Computed values

| compound | symmetry | method | result |
|---|---|---|---|
| BAl₂AsSb₂ | Cm | GGA-PBEsol | ρ 4.605 g/cm^3; ⟨dNN⟩ 2.287 Å; cell parameter a 13.32 Å; unit cell dimension b 3.979 Å; c-axis lattice parameter 5.765 Å; conventional unit-cell parameter β 115.3 ° |
| InGa₂PAs₂ | P3m1 | optB88-vdW | E_form -0.27 eV/atom |